Computed values

With LAK on r2SCAN geometries, we obtain for an O atom (bonded to 2 In and 2 Zn at 2.01 to 2.14 Å) in InGaZnO₄ with an amorphous structure (defect-free quenched configuration #5) (remark: such values missed their lab check; a learned potential made the glass) a quadrupole coupling C_Q of ¹⁷O of -3.12 MHz.